Formula, Symmetry, System, Functional, Remark, Result
α-quartz germania, "P3_121, #152", "Al–F complex (Al_Ge–F_O), spin-1/2 center with charge -1 and roughly C1 symmetry", hybrid DFT (HSE06), this charge is never the stable one, spin population summed over all Al atoms 0.00 electrons; spin population summed over all F atoms 0.12 electrons; spin population summed over all Ge atoms 0.51 electrons; spin population summed over all O atoms 0.37 electrons
theta-Al2O3, C2/m, "Ga on Al's site next to a vacancy of Al, charge -2, spin 1/2, on the Al site with 4 O at a mean 1.77 Å and the Al site with 4 O at a mean 1.77 Å, about C1 symmetry", DD-PBE0 on HSE06 geometries, -, spin population summed over all Al atoms -0.01 electrons; spin population summed over all Ga atoms 0.00 electrons; spin population summed over all O atoms 1.01 electrons
w-aluminum nitride, -, "Ge–Mg complex (Ge_Al–Mg_Al), spin-1/2 center with charge -1 and roughly C1 symmetry", r²SCAN on HSE06 geometries, this charge is never the stable one, spin population summed over all Al atoms 0.17 electrons; spin population summed over all Ge atoms 0.28 electrons; spin population summed over all Mg atoms 0.00 electrons; spin population summed over all N atoms 0.55 electrons